First-principles data

When the gas-phase reaction ScCl2Br → ScCl2 + Br is calculated with a collision-limit estimate on r2SCAN-D4//PBE0-D3(BJ) (remark: not checked against measurements), the upper bound on log10(k∞/s⁻¹) at 200 °C is -31.9, the upper bound on log10(k∞/s⁻¹) at 300 °C is -23.5 and the upper bound on log10(k∞/s⁻¹) at 400 °C is -17.5.
We ran a collision-limit estimate on PBE0-D3(BJ) on the gas-phase reaction GaMe2(Me-amd) → GaMe2 + Me-amd (Me-amd: N,N'-dimethylacetamidinato) (remark: not checked against measurements) and found that its upper bound on log10(k∞/s⁻¹) at 200 °C is -23.5, its upper bound on log10(k∞/s⁻¹) at 300 °C is -16.0 and its upper bound on log10(k∞/s⁻¹) at 400 °C is -10.7.
We ran a collision-limit estimate on CCSD(T)//PBE0-D3(BJ) on the gas-phase reaction GaCl2(OtBu) → GaCl2 + OtBu (remark: not checked against measurements) and found that its upper bound on log10(k∞/s⁻¹) at 200 °C is -22.4, its upper bound on log10(k∞/s⁻¹) at 300 °C is -15.0 and its upper bound on log10(k∞/s⁻¹) at 400 °C is -9.8.
When the gas-phase reaction B(allyl)Cl2 → BCl2 + allyl is calculated with a collision-limit estimate on r2SCAN-D4//PBE0-D3(BJ) (remark: not checked against measurements), the upper bound on log10(k∞/s⁻¹) at 200 °C is -17.7, the upper bound on log10(k∞/s⁻¹) at 300 °C is -11.4 and the upper bound on log10(k∞/s⁻¹) at 400 °C is -6.9.
We ran a collision-limit estimate on CCSD(T)//PBE0-D3(BJ) on the gas-phase reaction Sn(nBu)Cl3 → SnCl3 + nBu (remark: not checked against measurements) and found that its upper bound on log10(k∞/s⁻¹) at 200 °C is -11.5, its upper bound on log10(k∞/s⁻¹) at 300 °C is -6.0 and its upper bound on log10(k∞/s⁻¹) at 400 °C is -2.1.
We ran a collision-limit estimate on r2SCAN-D4//PBE0-D3(BJ) on the gas-phase reaction TiF3Cl → TiF3 + Cl (remark: not checked against measurements) and found that its upper bound on log10(k∞/s⁻¹) at 200 °C is -30.1, its upper bound on log10(k∞/s⁻¹) at 300 °C is -22.0 and its upper bound on log10(k∞/s⁻¹) at 400 °C is -16.2.
We ran a collision-limit estimate on ωB97M-V//PBE0-D3(BJ) on the gas-phase reaction MoF6 → MoF5 + F (remark: not checked against measurements; may be wrong, to judge by measurements) and found that its upper bound on log10(k∞/s⁻¹) at 200 °C is -19.4, its upper bound on log10(k∞/s⁻¹) at 300 °C is -12.7 and its upper bound on log10(k∞/s⁻¹) at 400 °C is -8.1.
We ran a collision-limit estimate on r2SCAN-D4//PBE0-D3(BJ) on the gas-phase reaction Be(OH)2 → Be(OH) + OH (remark: not checked against measurements) and found that its upper bound on log10(k∞/s⁻¹) at 200 °C is -43.5, its upper bound on log10(k∞/s⁻¹) at 300 °C is -32.9 and its upper bound on log10(k∞/s⁻¹) at 400 °C is -25.4.